Task: estimate the AM05 result for the (0 1 0) facet of In2Pd8La in P-1 (12.3 Å film).
Answer: D(E) averaged from about 0.2 eV below to about 0.2 eV above EF 0.422 states/eV per atom

Q: What does DFT-r2SCAN give for the (11-20) facet of NiV2TiSi2 in R-3m (3.7 Å film)?
A: The D(E) averaged from about 0.2 eV below to about 0.2 eV above EF is 1.093 states/eV per atom.

Task: estimate the HISS result for the (110) surface of HfTi3C2N2 in P4mm (4.4 Å film).
Answer: D(E) averaged from about 0.2 eV below to about 0.2 eV above EF 0.238 states/eV per atom

Q: What does DFT (LDA) give for the (100) surface of Hf2Ir in I4/mmm (6.5 Å film)?
A: The D(E) averaged from about 0.2 eV below to about 0.2 eV above EF is 1.004 states/eV per atom.

Task: estimate the mTASK result for the (0 1 0) facet of MoW2 in Cmcm (13.3 Å film).
Answer: D(E) averaged from about 0.2 eV below to about 0.2 eV above EF 0.546 states/eV per atom

Q: What does HISS give for the (10-10) facet of Au2PdLa3Mg3 in P-62m (20.1 Å film)?
A: The D(E) averaged from about 0.2 eV below to about 0.2 eV above EF is 0.710 states/eV per atom.

Task: estimate the DFT-HSE06 result for the (1 0 0) facet of Bi2In3Sr2 in C2/m (11.2 Å film).
Answer: D(E) averaged from about 0.2 eV below to about 0.2 eV above EF 0.381 states/eV per atom

Q: What does DFT-HSE06 give for the (1 0 0) facet of Sn2La4O in I4/mmm (4.8 Å film)?
A: The D(E) averaged from about 0.2 eV below to about 0.2 eV above EF is 0.875 states/eV per atom.

Q: What does DFT-PBEsol give for a (110) slab of Ag5Zr3 (about 7 Å thick)?
A: The D(E) averaged from about 0.2 eV below to about 0.2 eV above EF is 0.788 states/eV per atom.

Task: estimate the DFT-PBEsol result for SnZr2Mg in I4/mmm.
Answer: D(E) averaged from about 0.2 eV below to about 0.2 eV above EF 0.605 states/eV per atom, average band velocity magnitude at EF 4.242 10⁵ m/s, G_VRH 51.14 GPa, E_VRH 130.1 GPa, second-order elastic constant C11 137.1 GPa and second-order elastic constant C12 78.17 GPa

Q: What does r2SCAN+D3(BJ) give for the (10-10) surface of V2W in P-3m1 (3.7 Å film)?
A: The D(E) averaged from about 0.2 eV below to about 0.2 eV above EF is 1.173 states/eV per atom.

Task: estimate the DFT-r2SCAN result for Hf2VPt in P4/mmm.
Answer: D(E) averaged from about 0.2 eV below to about 0.2 eV above EF 1.009 states/eV per atom and average band velocity magnitude at EF 3.686 10⁵ m/s

Q: What does BLYP give for the (1 0 0) facet of Au2Pd8Te in C2/m (20.6 Å film)?
A: The D(E) averaged from about 0.2 eV below to about 0.2 eV above EF is 0.745 states/eV per atom.

Task: estimate the r2SCAN+D3(BJ) result for the (0 1 0) facet of AlInSb2 in Cm (8.4 Å film) (remark: doubtful).
Answer: D(E) averaged from about 0.2 eV below to about 0.2 eV above EF 0.329 states/eV per atom

Q: What does DFT-r2SCAN give for the (100) surface of Ti4VIr3 in I4/mmm (8.7 Å film)?
A: The D(E) averaged from about 0.2 eV below to about 0.2 eV above EF is 0.669 states/eV per atom, the degree of spin polarisation around EF is -37.07 % and the largest local spin magnetic moment μ_spin is 2.542 Bohr magnetons.

Task: estimate the DFT-HSE06 result for the (10-10) facet of PtHf6P2 in P-62m (19.0 Å film).
Answer: D(E) averaged from about 0.2 eV below to about 0.2 eV above EF 0.456 states/eV per atom

Q: What does r2SCAN+D3(BJ) give for the (1 0 0) facet of ZrPdAs2 in P4/nmm (5.8 Å film) (remark: doubtful)?
A: The D(E) averaged from about 0.2 eV below to about 0.2 eV above EF is 0.591 states/eV per atom.

Q: What does DFT-r2SCAN give for the (1 1 1) facet of Ru3V in Pm-3m (8.7 Å film)?
A: The D(E) averaged from about 0.2 eV below to about 0.2 eV above EF is 0.972 states/eV per atom.

Task: estimate the r2SCAN+SOC result for the (10-11) facet of Cd2Th in P6/mmm (15.9 Å film) (remark: doubtful).
Answer: D(E) averaged from about 0.2 eV below to about 0.2 eV above EF 0.694 states/eV per atom

Task: estimate the rev-vdW-DF2 result for the (10-10) surface of Hf2GaN in P63/mmc (5.5 Å film).
Answer: D(E) averaged from about 0.2 eV below to about 0.2 eV above EF 0.436 states/eV per atom

Q: What does DFT-HSE06 give for the (1 1 0) facet of ZnMgSr2 in P4/mmm (11.0 Å film) (remark: doubtful)?
A: The D(E) averaged from about 0.2 eV below to about 0.2 eV above EF is 0.821 states/eV per atom.

Q: What does DFT-PBEsol give for the (0001) facet of Pt3V in P63/mmc (8.9 Å film)?
A: The D(E) averaged from about 0.2 eV below to about 0.2 eV above EF is 0.812 states/eV per atom, the degree of spin polarisation around EF is 37.73 % and the largest local spin magnetic moment μ_spin is 1.105 Bohr magnetons.

Q: What does DFT-r2SCAN give for the (1 1 0) facet of Mn2NbHf in Fm-3m (8.7 Å film)?
A: The D(E) averaged from about 0.2 eV below to about 0.2 eV above EF is 0.807 states/eV per atom, the degree of spin polarisation around EF is -54.05 % and the largest local spin magnetic moment μ_spin is 2.929 Bohr magnetons.

Task: estimate the DFT-HSE06 result for the (0 1 0) facet of OsLi3O4 in C2/m (7.2 Å film) (remark: not the ground state).
Answer: D(E) averaged from about 0.2 eV below to about 0.2 eV above EF 0.153 states/eV per atom, degree of spin polarisation around EF -11.26 % and largest local spin magnetic moment μ_spin 1.368 Bohr magnetons